Simulation summary

We ran rev-vdW-DF2 on TaF5* on the N-terminated ε-TaN(10-11) surface (remark: some starts fell apart, so it may be short-lived) and found that its shortest bond from adsorbate Ta to surface N is 2.19 Å, its shortest bond from adsorbate Ta to surface Ta is 2.89 Å, its shortest bond from adsorbate F to surface Ta is 2.05 Å and its longest Ta-F bond length within the adsorbate is 2.20 Å.